monoclinic NbAs$_{2}$(001)/cubic Li$_{2}$Se(110) was studied in r2SCAN+rVV10 with HSE06 band edges (remark: this method failed a lab check: a barrier's change between two metals on one substrate), where its Schottky barrier height for electrons equals 1.25 eV and its Schottky barrier height for holes equals 2.43 eV.